Within GGA-PBEsol, CdZnSeTe [R3m] (on the lattice of MgZnSeTe) is found to have a lowest Γ-point phonon frequency excluding acoustic modes (imaginary reported as negative) of 31.04 cm^-1.
Within LDA, monoclinic PbGeBr4 [P2/m] is found to have a lowest Γ-point phonon frequency excluding acoustic modes (imaginary reported as negative) of 39.84 cm^-1.
monoclinic Pb2Sc2O5 [C2/m] was studied in MACE-MPA-0 (machine-learned potential), where its lowest Γ-point phonon frequency excluding acoustic modes (imaginary reported as negative) equals -27.64 cm^-1.
rhombohedral Pb2HgSnS4 [R-3m] was studied in GGA-PBEsol, where its lowest Γ-point phonon frequency excluding acoustic modes (imaginary reported as negative) equals 40.65 cm^-1.
orthorhombic BaPdS2O [Cmcm] was studied in MACE-MPA-0 (machine-learned potential), where its lowest Γ-point phonon frequency excluding acoustic modes (imaginary reported as negative) equals -62.70 cm^-1.
Within PET-OMat-S (machine-learned potential), tetragonal MgMnGe [P4/nmm] is found to have a lowest Γ-point phonon frequency excluding acoustic modes (imaginary reported as negative) of 122.8 cm^-1.
monoclinic C10Br8N2 [P2_1/c] (at 3 gigapascals) was studied in rVV10, where its lowest Γ-point phonon frequency excluding acoustic modes (imaginary reported as negative) equals 30.77 cm^-1.
orthorhombic Hf2TaVSi4 [Pmm2] was studied in MACE-MPA-0 (machine-learned potential), where its lowest Γ-point phonon frequency excluding acoustic modes (imaginary reported as negative) equals 42.05 cm^-1.
orthorhombic Ni6Cu2Zn [Fmmm] was studied in PET-OMat-S (machine-learned potential), where its lowest Γ-point phonon frequency excluding acoustic modes (imaginary reported as negative) equals 157.6 cm^-1.
Zr2CoSb [P21/m] was studied in PET-OMat-S (machine-learned potential), where its lowest Γ-point phonon frequency excluding acoustic modes (imaginary reported as negative) equals 80.50 cm^-1.
Within Stillinger-Weber (force field), trigonal Zn6SSe4Te [P3m1] is found to have a lowest Γ-point phonon frequency excluding acoustic modes (imaginary reported as negative) of 37.14 cm^-1.
tetragonal GaBN2 [P-4m2] was studied in MACE-MPA-0 (machine-learned potential), where its lowest Γ-point phonon frequency excluding acoustic modes (imaginary reported as negative) equals 317.0 cm^-1.
Tl6OSe2 [P-3m1] was studied in MACE-MPA-0 (machine-learned potential), where its lowest Γ-point phonon frequency excluding acoustic modes (imaginary reported as negative) equals -27.66 cm^-1.
Within GGA-PBEsol, cubic YPb3 [Pm-3m] is found to have a lowest Γ-point phonon frequency excluding acoustic modes (imaginary reported as negative) of 67.81 cm^-1.
Within SevenNet-0 (machine-learned potential), tetragonal TaRhCoHg [I-4m2] (remark: doubtful: it relaxed to a cell whose proportions differ from the given one's by over 8%) is found to have a lowest Γ-point phonon frequency excluding acoustic modes (imaginary reported as negative) of 75.54 cm^-1.
Within rev-vdW-DF2, rhombohedral ZnSb2Te [R3m] is found to have a lowest Γ-point phonon frequency excluding acoustic modes (imaginary reported as negative) of 35.14 cm^-1.
C8H6Te2 [P21/c] was studied in HSE06+D3(BJ), where its lowest Γ-point phonon frequency excluding acoustic modes (imaginary reported as negative) equals 30.45 cm^-1.
Within PET-OMat-S (machine-learned potential), tetragonal AuHg2GaTe4 [I-42m] is found to have a lowest Γ-point phonon frequency excluding acoustic modes (imaginary reported as negative) of 22.04 cm^-1.
Within PET-MAD-S 1.6 (machine-learned potential), orthorhombic CaCu4P2 [Cmmm] is found to have a lowest Γ-point phonon frequency excluding acoustic modes (imaginary reported as negative) of 102.5 cm^-1.
Within r²SCAN, MoRuCoAl [Pmmm] is found to have a lowest Γ-point phonon frequency excluding acoustic modes (imaginary reported as negative) of 141.2 cm^-1.
Within GGA-PBEsol, tetragonal TaPd6Zn [P4/mmm] is found to have a lowest Γ-point phonon frequency excluding acoustic modes (imaginary reported as negative) of 108.4 cm^-1.
Within SevenNet-l3i5 (machine-learned potential), rhombohedral HfAl4C5 [R-3m] is found to have a lowest Γ-point phonon frequency excluding acoustic modes (imaginary reported as negative) of 95.07 cm^-1.
cubic Y3Tl [Pm-3m] was studied in HSE, where its lowest Γ-point phonon frequency excluding acoustic modes (imaginary reported as negative) equals 79.48 cm^-1.
γ-brass Cu9In4 (at 7.5 gigapascals) was studied in PET-OMAD-S (machine-learned potential), where its lowest Γ-point phonon frequency excluding acoustic modes (imaginary reported as negative) equals 28.11 cm^-1.
Within PET-OMat-S (machine-learned potential), Mg2ZnSb2 [Ibam] is found to have a lowest Γ-point phonon frequency excluding acoustic modes (imaginary reported as negative) of 49.29 cm^-1.
Within SevenNet-l3i5 (machine-learned potential), monoclinic NbMoCr2C2 [Pm] is found to have a lowest Γ-point phonon frequency excluding acoustic modes (imaginary reported as negative) of 105.8 cm^-1.
Within rVV10, C16H6Cl2N4 [P21/c] (at 2 GPa) is found to have a lowest Γ-point phonon frequency excluding acoustic modes (imaginary reported as negative) of 26.68 cm^-1.
Within SevenNet-0 (machine-learned potential), monoclinic VPt4Ni3Si4 [Pm] is found to have a lowest Γ-point phonon frequency excluding acoustic modes (imaginary reported as negative) of 46.21 cm^-1.
orthorhombic La2RuFeSi4 [Amm2] was studied in PET-OMat-S (machine-learned potential), where its lowest Γ-point phonon frequency excluding acoustic modes (imaginary reported as negative) equals 99.16 cm^-1.
Within SevenNet-l3i5 (machine-learned potential), rhombohedral AuInSe2 [R-3m] is found to have a lowest Γ-point phonon frequency excluding acoustic modes (imaginary reported as negative) of -48.98 cm^-1.
Within r²SCAN, tetragonal Pb3In2O5Se [P4/mmm] is found to have a lowest Γ-point phonon frequency excluding acoustic modes (imaginary reported as negative) of -153.9 cm^-1.
Within PET-OMat-S (machine-learned potential), tetragonal Co3AgRu3 [I4mm] is found to have a lowest Γ-point phonon frequency excluding acoustic modes (imaginary reported as negative) of 68.47 cm^-1.